First-principles data

A substitutional Hf impurity at the Ga site (HfGa) in zinc-blende gallium antimonide (F4̄3m, cubic) was studied in DFT-HSE06, where its Hf–Ga nearest-neighbour bond length for charge 0 equals 2.81 Å, its hafnium displacement from the lattice site in the 0 charge state equals 2.44 Å, its Hf–Ga nearest-neighbour bond length for charge -1 equals 2.79 Å and its hafnium displacement from the lattice site in the -1 charge state equals 2.46 Å.